{"formula": "trigonal ZnPtPdTe6", "sg": "P312", "case": "same cell size and shape as PdPtNiTe6", "xc": "DFT (PBEsol)", "nearest-neighbor distance averaged over all atoms [angstrom]": 2.679, "average Zn-site bond length (6 nearest neighbors) [angstrom]": 2.725}